DFT results

compound  system  method  remark  result
a-InGaZnO (In:Ga:Zn = 3:1:1)  In atom (bonded to 5 O and 1 H; to 6 O without the defect; 2.17 Å from the defect) at an O vacancy holding one H (charge +1; as H on metal; the missing O was bonded to 2 In, 1 Ga and 1 Zn; nearest metals Ga at 1.7 Å, In at 2.2 Å, In at 2.3 Å, Zn at 2.7 Å and Ga at 3.2 Å)  r2SCAN meta-GGA  such values missed their lab check, which had only other elements; a learned potential made the glass; includes a lasting rearrangement of the glass  quadrupole coupling C_Q of ¹¹⁵In 232 MHz; field-gradient asymmetry η 0.53
amorphous In-Ga-O with In:Ga = 2:1  In atom (bonded to 6 O; 2.54 Å from the defect) at interstitial H (charge +1; as a hydroxyl; nearest metals In at 2.5 Å, In at 2.6 Å, In at 2.8 Å, Ga at 2.9 Å and In at 3.0 Å)  HSE06 on r2SCAN geometries  such values missed their lab check, which had only other elements; a learned potential made the glass; includes a lasting rearrangement of the glass; the sign means little, as η is near 1  quadrupole coupling C_Q of ¹¹⁵In -119 MHz
amorphous In-Zn oxide (In:Zn = 5:1)  In atom (bonded to 5 O; 3.85 Å from the defect) at an O vacancy (charge +2; the missing O was bonded to 1 In and 2 Zn; nearest metals In at 2.2 Å, Zn at 2.3 Å, Zn at 2.5 Å, In at 3.2 Å and In at 3.7 Å)  HSE06 on r2SCAN geometries  such values missed their lab check, which had only other elements; a learned potential made the glass  quadrupole coupling C_Q of ¹¹⁵In 210 MHz
a-InGaZnO (In:Ga:Zn = 1:1:4)  In atom (bonded to 5 O at 2.05 to 2.26 Å), defect-free quenched configuration #5  r2SCAN with semicore states  such values missed their lab check, which had only other elements; a learned potential made the glass; the sign means little, as η is near 1  quadrupole coupling C_Q of ¹¹⁵In -155 MHz
amorphous In-Ga-Zn oxide (In:Ga:Zn = 3:2:1)  In atom (neighbours O at 2.05, 2.11, 2.11, 2.22 and 2.26 Å; nearest metal Ga at 2.91 Å; 2.28 Å from the defect) at an O vacancy (charge +2; the missing O was bonded to 1 In and 2 Ga; nearest metals In at 2.3 Å, Ga at 2.3 Å, Ga at 2.4 Å, In at 2.9 Å and In at 3.4 Å)  r2SCAN meta-GGA  such values missed their lab check, which had only other elements; a learned potential made the glass; includes a lasting rearrangement of the glass; the sign means little, as η is near 1  quadrupole coupling C_Q of ¹¹⁵In -260 MHz; field-gradient asymmetry η 0.98
amorphous In-Ga-Zn oxide (In:Ga:Zn = 2:1:2)  In atom (bonded to 5 O; 2.25 Å from the defect) at an O vacancy (charge +2; the missing O was bonded to 3 In and 1 Zn; nearest metals Zn at 2.0 Å, In at 2.2 Å, In at 2.6 Å, Zn at 2.8 Å and In at 3.2 Å)  HSE06 on r2SCAN geometries  such values missed their lab check, which had only other elements; a learned potential made the glass  quadrupole coupling C_Q of ¹¹⁵In 227 MHz
amorphous In-Zn-O with In:Zn = 1:1  In atom (bonded to 5 O; 3.42 Å from the defect) at interstitial H (charge -1; as a hydroxyl; nearest metals Zn at 2.3 Å, Zn at 2.5 Å, In at 2.8 Å, Zn at 3.3 Å and In at 3.3 Å)  LAK on r2SCAN geometries  such values missed their lab check, which had only other elements; a learned potential made the glass; it may ionize in a larger cell; metals trap two of the electrons, and in HSE06 such forms are almost never as stable as charge +1  quadrupole coupling C_Q of ¹¹⁵In 273 MHz
amorphous In-Ga-O with In:Ga = 1:2  In atom (bonded to 6 O at 2.08 to 2.48 Å), defect-free quenched configuration #4  LAK on r2SCAN geometries  such values missed their lab check, which had only other elements; a learned potential made the glass  quadrupole coupling C_Q of ¹¹⁵In 201 MHz
amorphous InGaZnO4 of low density (5.53 g/cm³)  In atom (bonded to 4 O; to 5 O without the defect; 2.51 Å from the defect) at an O vacancy with one H 2.5 Å away (charge -1; as H on metal; the missing O was bonded to 4 In; the metals nearest to the vacant site are In at 1.9 Å, In at 2.0 Å, In at 2.5 Å, In at 2.7 Å and Ga at 3.6 Å)  HSE06 on r2SCAN geometries  such values missed their lab check, which had only other elements; a learned potential made the glass; metals trap two of the electrons, and in HSE06 such forms are almost never as stable as charge +1; includes a lasting rearrangement of the glass  quadrupole coupling C_Q of ¹¹⁵In 289 MHz
amorphous In-Ga oxide (In:Ga = 1:1)  In atom (with a share of the trapped electrons; neighbours O at 2.02, 2.09 and 2.23 Å; nearest metal Ga at 2.69 Å; 1.57 Å from the defect) at an O vacancy holding one H (charge -1; as H on metal; the missing O was bonded to 3 In and 1 Ga; nearest metals In at 1.6 Å, Ga at 1.7 Å, In at 2.4 Å, In at 2.4 Å and Ga at 3.6 Å)  LAK on r2SCAN geometries  such values missed their lab check, which had only other elements; a learned potential made the glass; metals trap two of the electrons, and in HSE06 such forms are almost never as stable as charge +1  quadrupole coupling C_Q of ¹¹⁵In 378 MHz; field-gradient asymmetry η 0.78
a-InGaZnO (In:Ga:Zn = 2:3:1)  In atom (bonded to 6 O; 2.76 Å from the defect) at interstitial H (charge +1; as a hydroxyl; nearest metals Ga at 2.5 Å, In at 2.6 Å, In at 2.8 Å, In at 2.8 Å and In at 3.1 Å)  HSE06 on r2SCAN geometries  such values missed their lab check, which had only other elements; a learned potential made the glass  quadrupole coupling C_Q of ¹¹⁵In 163 MHz
amorphous In-Zn-O with In:Zn = 1:2  In atom (bonded to 5 O; to 6 O without the defect; 2.50 Å from the defect) at an O vacancy (charge 0; the missing O was bonded to 2 In and 2 Zn; nearest metals In at 1.5 Å, Zn at 1.9 Å, Zn at 2.4 Å, In at 2.5 Å and Zn at 2.9 Å)  r2SCAN meta-GGA  such values missed their lab check, which had only other elements; a learned potential made the glass; includes a lasting rearrangement of the glass  quadrupole coupling C_Q of ¹¹⁵In 236 MHz; field-gradient asymmetry η 0.80
a-InGaZnO (In:Ga:Zn = 10:1:1)  In atom (bonded to 5 O; 3.52 Å from the defect) at an O vacancy holding one H (charge -1; as H on metal; the missing O was bonded to 2 In and 1 Ga; nearest metals In at 1.6 Å, In at 2.1 Å, Ga at 2.4 Å, Zn at 3.6 Å and In at 3.9 Å)  LAK on r2SCAN geometries  such values missed their lab check, which had only other elements; a learned potential made the glass; it may ionize in a larger cell; metals trap two of the electrons, and in HSE06 such forms are almost never as stable as charge +1  quadrupole coupling C_Q of ¹¹⁵In 283 MHz
amorphous-phase In2O3  In atom (bonded to 6 O at 2.10 to 2.44 Å), defect-free quenched configuration #5  r2SCAN with semicore states  such values missed their lab check, which had only other elements; a learned potential made the glass  quadrupole coupling C_Q of ¹¹⁵In 162 MHz
amorphous In-Zn-O with In:Zn = 2:1  In atom (bonded to 5 O; to 6 O without the defect; 2.12 Å from the defect) at an O vacancy (charge 0; the missing O was bonded to 3 In and 1 Zn; nearest metals In at 1.6 Å, In at 2.1 Å, In at 2.4 Å, Zn at 2.7 Å and In at 3.7 Å)  r2SCAN meta-GGA  such values missed their lab check, which had only other elements; a learned potential made the glass; it may ionize in a larger cell  quadrupole coupling C_Q of ¹¹⁵In 193 MHz; field-gradient asymmetry η 0.22
amorphous In-Ga-O with In:Ga = 1:5  In atom (bonded to 6 O; 3.24 Å from the defect) at an O vacancy holding two H (charge +2; as one H on metal and a hydroxyl; the missing O was bonded to 3 Ga; nearest metals Ga at 1.8 Å, Ga at 2.1 Å, Ga at 2.1 Å, Ga at 3.1 Å and Ga at 3.6 Å)  r2SCAN meta-GGA  such values missed their lab check, which had only other elements; a learned potential made the glass  quadrupole coupling C_Q of ¹¹⁵In -316 MHz; field-gradient asymmetry η 0.81
a-InGaZnO (In:Ga:Zn = 5:1:6)  In atom (neighbours O at 2.04, 2.04, 2.06 and 2.06 Å; nearest metal Ga at 3.16 Å; 2.24 Å from the defect) at an O vacancy (charge +2; the missing O was bonded to 2 In and 2 Zn; nearest metals Zn at 2.2 Å, In at 2.2 Å, Zn at 2.6 Å, In at 2.6 Å and Ga at 3.3 Å)  HSE06 on r2SCAN geometries  such values missed their lab check, which had only other elements; a learned potential made the glass  quadrupole coupling C_Q of ¹¹⁵In -78 MHz; field-gradient asymmetry η 0.27
a-InGaZnO (In:Ga:Zn = 4:1:1)  In atom (bonded to 6 O at 2.12 to 2.28 Å) (the lower in coupling of 2 such), defect-free quenched configuration #6  LAK on r2SCAN geometries  such values missed their lab check, which had only other elements; a learned potential made the glass  quadrupole coupling C_Q of ¹¹⁵In 142 MHz
amorphous In-Ga-O with In:Ga = 3:1  In atom (bonded to 6 O; 3.60 Å from the defect) at an O vacancy holding one H (charge +1; as H on metal; the missing O was bonded to 3 In and 1 Ga; nearest metals In at 2.1 Å, In at 2.1 Å, Ga at 2.4 Å, In at 2.6 Å and In at 3.6 Å)  r2SCAN meta-GGA  such values missed their lab check, which had only other elements; a learned potential made the glass  quadrupole coupling C_Q of ¹¹⁵In 215 MHz; field-gradient asymmetry η 0.45
amorphous In-Ga-Zn oxide (In:Ga:Zn = 5:1:3)  In atom (bonded to 5 O at 2.05 to 2.41 Å), defect-free, quenched sample 6  r2SCAN with semicore states  such values missed their lab check, which had only other elements; a learned potential made the glass  quadrupole coupling C_Q of ¹¹⁵In -254 MHz
amorphous In-Zn-O with In:Zn = 1:3  In atom (bonded to 5 O; 3.85 Å from the defect) at an O vacancy (charge 0; the missing O was bonded to 3 In and 1 Zn; nearest metals In at 1.8 Å, In at 2.0 Å, Zn at 2.5 Å, In at 2.7 Å and In at 3.5 Å)  r2SCAN meta-GGA  such values missed their lab check, which had only other elements; a learned potential made the glass; it may ionize in a larger cell  quadrupole coupling C_Q of ¹¹⁵In 248 MHz; field-gradient asymmetry η 0.67
amorphous In-Ga-Zn oxide (In:Ga:Zn = 2:1:3)  In atom (bonded to 6 O at 2.03 to 2.45 Å), defect-free, quenched sample 4  r2SCAN with semicore states  such values missed their lab check, which had only other elements; a learned potential made the glass  quadrupole coupling C_Q of ¹¹⁵In -352 MHz
a-InGaZnO (In:Ga:Zn = 2:1:1)  In atom (bonded to 5 O; to 6 O without the defect; 3.23 Å from the defect) at an O vacancy holding two H (charge 0; as two H on metals; the missing O was bonded to 3 In; nearest metals In at 1.9 Å, In at 2.1 Å, In at 2.3 Å, In at 3.1 Å and Ga at 3.4 Å)  HSE06 on r2SCAN geometries  such values missed their lab check, which had only other elements; a learned potential made the glass  quadrupole coupling C_Q of ¹¹⁵In 271 MHz
amorphous In-Ga-Zn oxide (In:Ga:Zn = 1:4:1)  In atom (with a share of the trapped electrons; neighbours O at 2.19, 2.22, 2.23, 2.37 and 2.49 Å; nearest metal Zn at 2.61 Å; 3.01 Å from the defect) at interstitial H (charge -1; as a hydroxyl; nearest metals Ga at 2.2 Å, Ga at 2.7 Å, Ga at 2.7 Å, Ga at 2.8 Å and In at 3.0 Å)  r2SCAN meta-GGA  such values missed their lab check, which had only other elements; a learned potential made the glass; metals trap two of the electrons, and in HSE06 such forms are almost never as stable as charge +1; includes a lasting rearrangement of the glass  quadrupole coupling C_Q of ¹¹⁵In -325 MHz; field-gradient asymmetry η 0.47